- C15 ZrCo2 (Fd-3m): PBE+D3 total magnetic moment per atom 0.00 μB per atom